DFT results

rhombohedral BN, two-dimensional structure, 1 layer thick; MS2; IP: 5.89 eV
MgI2, sheet; DFT (PBE); IP: 6.46 eV
(101)-oriented Bi2O2Se surface (#139), 11.1 Å thick film; DFT (PBEsol); IP: 4.63 eV; vs measured: Bi2O2Se (I4/mmm): ionisation energy 5.1 eV (n-type, valence band level)
Mg3P2 (magnesium phosphide) (#164), (11-20) face, 8.3 Å thick film; DFT (PBEsol); IP: 4.37 eV
(010)-oriented marcasite-type OsP2 surface, 11.8 Å thick film; hybrid DFT (HSE06); IP: 5.92 eV
SnSi3 (P2/m), (100) surface, 17.1 Å film, hydrogen-capped; SCAN; IP: 4.48 eV
(11-20)-oriented HgZnSSe surface (#160), 6.1 Å thick film; DFT (PBE); IP: 5.66 eV
(100)-oriented Si2C surface (#44), 6.5 Å thick film; DFT (PBEsol); IP: 5.10 eV
GaAlNP (P3m1), (11-20) surface, 3.5 Å film; DFT-LDA; IP: 5.67 eV
(110)-oriented Ge2N2O surface (#36), 4.9 Å thick film; vdW-DF-cx; IP: 6.57 eV
MoSe2 (molybdenum selenide), two-dimensional structure; DFT (PBE); IP: 5.32 eV
HfSSe (#186), two-dimensional structure, 1 layer thick; vdW-DF-cx (remark: doubtful); IP: 6.57 eV
(100)-oriented In5Sb4Bi surface (#44), 7.0 Å thick film; DFT (PBEsol); IP: 4.51 eV
rock-salt CaTe (Fm-3m), (110) surface, 11.1 Å film; hybrid DFT (HSE06); IP: 4.63 eV
LaYO3 (lanthanum yttrium oxide) (#156), (11-20) face, 3.8 Å thick film; DFT (PBEsol); IP: 4.43 eV
(110)-oriented InSb-I surface, 13.9 Å thick film; DFT (r2SCAN); IP: 4.74 eV; vs measured: ionisation energy 4.84 eV (single crystal, (110) face, 1x1 surface)